Al(CH₃) on IrAl(110) with mixed Al/Ir termination, lateral cell area: 1.02 nm² by rev-vdW-DF2 (remark: not checked against measurements) => E_form per adsorbate (mean, 1.0 nm⁻², reference states Al(s), CH₄(g), H₂(g)) -1.29 eV, E_form per adsorbate (mean, 2.9 nm⁻², reference states Al(s), CH₄(g), H₂(g)) -1.26 eV, E_form per adsorbate (mean, 3.9 nm⁻², reference states Al(s), CH₄(g), H₂(g)) -1.23 eV, E_form per adsorbate (mean, 5.9 nm⁻², reference states Al(s), CH₄(g), H₂(g)) -1.15 eV, E_form per adsorbate (mean, 6.8 nm⁻², reference states Al(s), CH₄(g), H₂(g)) -1.03 eV, E_form per adsorbate (mean, 7.8 nm⁻², reference states Al(s), CH₄(g), H₂(g)) -0.88 eV
pristine Mo(110), Cl atom (in ClSi; bonded to Si) of reacted SiCl4 (split into ClSi (on Mo) and 3 × Cl (on Mo)), adsorbed at a surface density of 0.89 × 10¹⁴ per cm² by r2SCAN ΔSCF on r2SCAN+rVV10 geometries (remark: its lab check passed, but had no case like this; other products may be lower) => Fermi-referenced Cl 2p3/2 XPS binding energy calibrated to a single measured peak 198.85 eV
HCl/Si₀.₅Ge₀.₅(100)-p(2×2), bare surface, buckled dimers, undissociated, 0.82 molecules/nm² by ωB97M-V//r2SCAN+rVV10 (remark: the same calculation in r2SCAN+rVV10 missed its lab check; one random arrangement of the alloy; at best metastable, as a reacted form is lower in r2SCAN+rVV10) => adsorption energy (negative if bound) -0.42 eV
OH on an otherwise clean Ir(111) surface, undissociated, 0.98 molecules/nm² by r2SCAN+rVV10 => length of the shortest adsorbate-to-surface O-Ir bond 2.13 Å, largest O-H bond length change, adsorbed minus free molecule -0.003 Å